Computed values

Formula	Space group	Case	Method	E$_{surf}$ [J/m2]
dimolybdenum trioxide	R$\bar{3}$c	(01$\bar{1}$2) slab	r2SCAN+U	1.5
calcium monoaluminate	P2$_{1}$/m	(12$\bar{1}$) slab	r²SCAN	1.3